Computed values

[DFT-PBE] trigonal ordered AlAs0.5Sb0.5 (P3m1), at the lattice parameters of Ga2AsSb: computed smallest direct gap = 0.594 eV
[PBE0@PBE] Mg3H4O5 (P-3m1), -1% uniaxial strain along [1-100]: computed smallest direct gap = 6.806 eV